compound, case, method, remark, result
initially uncovered monoclinic-phase HfO2 (-111) facet following adsorption of 1.5 HCl per square nanometre, surface area of 1.31 nm² per cell, r²SCAN+rVV10, -, mean Bader charge before the modification (surface Hf bonded to 1 Cl of the added atoms) 2.69 e; mean Bader charge after the modification (surface Hf bonded to 1 Cl of the added atoms) 2.69 e; mean length of the intact back bonds to O before the modification (surface Hf bonded to 1 Cl of the added atoms) 2.098 Å; mean length of the intact back bonds to O after the modification (surface Hf bonded to 1 Cl of the added atoms) 2.151 Å
"initially bare amorphous InGaZnO4, after replacing 3.4 O per nm² by 2 Cl each", 1.16 nm² cell, r²SCAN+rVV10, "a rebuilt layer, which a real surface needn't reach; one patch of a glass that a learned potential made", mean Bader charge before the modification (surface In bonded to 3 Cl of the added atoms) 1.84 e; mean Bader charge after the modification (surface In bonded to 3 Cl of the added atoms) 1.82 e; mean length of the intact back bonds to O before the modification (surface In bonded to 3 Cl of the added atoms) 2.184 Å; mean length of the intact back bonds to O after the modification (surface In bonded to 3 Cl of the added atoms) 2.172 Å
Cl/RuAl(110) with 12.0 Cl atoms nm⁻² adsorbed on the originally clean surface, surface area of 1.00 nm² per cell, r²SCAN+rVV10, "a rebuilt layer, which a real surface needn't reach; r2SCAN+rVV10's magnetism here may be an artefact", mean Bader charge before the modification (lifted surface Al bonded to 4 Cl of the added atoms) 1.72 e; mean Bader charge after the modification (lifted surface Al bonded to 4 Cl of the added atoms) 2.47 e
"bare Al(110) following oxygen adsorption, 13.3 × 10¹⁴ cm⁻² O added", surface area of 0.90 nm² per cell, r²SCAN+rVV10, "a rebuilt layer, which a real surface needn't reach", mean Bader charge before the modification (surface Al bonded to 1 O of the added atoms) 0.02 e; mean length of the intact back bonds to Al before the modification (surface Al bonded to 1 O of the added atoms) 2.823 Å; mean length of the intact back bonds to Al after the modification (surface Al bonded to 1 O of the added atoms) 2.816 Å
"initially bare Si(111), with adatoms and rest atoms (2×2), after adsorbing 7.8 H per nm²", 1.53 nm² cell, r²SCAN+rVV10, "a rebuilt layer, which a real surface needn't reach", mean Bader charge before the modification (surface Si bonded to 1 H of the added atoms) 0.01 e; mean Bader charge after the modification (surface Si bonded to 1 H of the added atoms) 0.66 e; mean length of the intact back bonds to Si before the modification (surface Si bonded to 1 H of the added atoms) 2.394 Å; mean length of the intact back bonds to Si after the modification (surface Si bonded to 1 H of the added atoms) 2.346 Å
"Br-substituted hydroxylated α-Al2O3(0001), initially 15.3 bridging OH per nm², with 5.1 per nm² of them replaced by Br", surface area of 1.37 nm² per cell, r²SCAN+rVV10, "a rebuilt layer, which a real surface needn't reach", mean Bader charge before the modification (lifted surface Al bonded to 3 Br of the added atoms) 2.60 e; mean Bader charge after the modification (lifted surface Al bonded to 3 Br of the added atoms) 2.45 e